Calculated properties

Task: estimate the mBEEF result for the (11-20) surface of BaMgPdAl (space group R3m) (4.5 Å film).
Answer: N(E) within ~0.2 eV of E_F 0.986 states/eV per atom

Q: What does rVV10 give for a free-standing 2D crystal of niobium ditelluride (space group P6̄m2, #187) (2 layers thick)?
A: The cleaving energy is 0.55 J/m².

Task: estimate the GGA-PBEsol result for GaTi₂N (112̄0) (space group R3m, #160) (slab thickness = 8.9 Å).
Answer: surface energy 2.36 J/m²

Task: estimate the GGA-PBEsol result for Ni₃Ti₂Si₄ (112̄0) (space group P3̄m1, #164) (slab thickness = 3.8 Å).
Answer: WF 4.43 eV

Q: What does r²SCAN give for PtNiHf₄Si₆ (space group Fmm2, #42)?
A: The calculated density is 9.843 g cm⁻³, the ⟨d_NN⟩ is 2.405 Å, the a is 7.310 Å, the b-axis lattice constant is 7.777 Å, the unit-cell parameter c is 13.49 Å and the mean interatomic distance between nickel and its 3 nearest neighbouring atoms is 2.143 Å.

Task: estimate the rVV10 result for a (100) film of Mg4Pt2Ga3 (about 14 Å thick (on the ordered crystal's own axes), with Li for the outermost Mg).
Answer: N(E) within ~0.2 eV of E_F 0.393 states/eV per atom

Q: What does HISS give for Sn₂Cu₂Au₃Ag (space group Pm, #6)?
A: The N(E) within ~0.4 eV of E_F is 0.253 states/eV per atom.

Q: What does PET-OMat-S (machine-learned potential) give for a substitutional palladium impurity at the aluminum site (PdAl) in tau-manganese aluminum (1 out of 16)?
A: The substitution energy E_sub is 0.47 eV.